Simulation summary

* Ir in Fm-3m, no. 225, freestanding 0.68 nm (110) film, 5-atomic-layer slab, ordered N adsorption on the top side at a coverage of 9.5 × 10¹⁴ atoms/cm², conduction along [001] at 300 K: PBEsol on rescaled r2SCAN geometries (remark: not checked against measurements; for the clean film: functionals differ widely on its moments) fraction of the adsorbate-free film's ballistic conductance along the same lattice direction 0.694
* NiAl in Pm-3m, no. 221, freestanding 0.72 nm (100) film, 5 atomic planes, Al termination on each side, ordered Cl adsorption on the top surface at 6.1 atoms nm⁻², [010] transport at 300 K: PBEsol on rescaled r2SCAN geometries (remark: not checked against measurements; for the clean film: a slightly lower magnetic state may exist) fraction of the adsorbate-free film's ballistic conductance along the same lattice direction 0.640
* Rh in Fm-3m, free-standing 1.76 nm thick (111) film, 8 atomic layers, with 8 N atoms/nm² adsorbed in an ordered layer on the top face, 300 K, current along [1-21]: PBEsol on rescaled r2SCAN geometries (remark: not checked against measurements; functionals differ widely on its moments; for the clean film: the relaxation wasn't fully converged) fraction of the adsorbate-free film's ballistic conductance along the same lattice direction 0.910